Calculated properties

Formula & Symmetry & Case & Theory & Remark & γ_surf [J/m^2] \\
\hline
Zn₈Ge₃Si₄CP₁₆ & I4̄ & (105) facet & r²SCAN & - & 0.97 \\
Ti₂GeO₆ & Ibam & (011) facet & r²SCAN & - & 0.64 \\
intermetallic Mg₅NbRh₆ & Cmmm & (132) facet & r²SCAN & - & 1.83 \\
Sm₂Ta₃O₈S₂ & Pbam & (130) facet & r²SCAN & - & 1.22 \\
RbInTe₂ (rubidium indium telluride) & I4/mcm & (110) facet & r²SCAN & may be polar & 0.60 \\
Ba₂GeP₂ & P2₁/c & (001) facet & r²SCAN & - & 0.54 \\
monoclinic strontium aluminate & - & (001) facet & r²SCAN & - & 1.31 \\
intermetallic V₄W₃ & I4/mmm & (107) facet & r²SCAN & - & 3.03 \\
intermetallic Hf₂TaMn₃ & P6₃/mmc & (112̄0) facet & r2SCAN+rVV10 & - & 2.60 \\
Cs10BiAsS8Cl4 & Imm2 & (010) surface & r²SCAN & - & 0.16 \\
HfTi₃N₂ (hafnium titanium nitride) & Amm2 & (010) facet & r²SCAN & - & 2.35 \\
Ag8InGa7Se8S8 & P1 & (101) surface & r²SCAN & - & 0.39 \\
intermetallic LaSnBi & P4/nmm & (110) facet & r2SCAN+rVV10 & perhaps lowered by a distortion & 0.62 \\
Nb₄ZnC₃ (niobium zinc carbide) & P6₃/mmc & (0001) facet & r²SCAN & - & 1.75 \\
InTe2Se & P21/m & (001) surface & r2SCAN+rVV10 & - & 0.21 \\
L21 Ru₂FeSn & - & (331) facet & r²SCAN & - & 2.23 \\